First-principles data

RPBE//r2SCAN+rVV10 gives the etch step Cl2(g) → Cl (on its neighbour Ge) + Cl (on the site's own Ge), with the surface's Ge-Ge (the named bond) parted (the first reaction of Cl2 near the Ge-Ge back bond of (*Ge)2GeF2; once the site has reacted with 1 F2) on Ge(111), with one F on each top Ge atom (1.25 nm² cell) (remark: r2SCAN+rVV10 missed its lab check on barriers; an adsorbed atom starts beneath the surface; another bond may react more easily) an activation barrier (from the adsorbed state) of 0.69 eV, a transition-state energy (relative to the separated reactants) of 0.95 eV, a reverse barrier of 1.75 eV and an overall barrier (largest rise from any state to a later one) of 0.95 eV.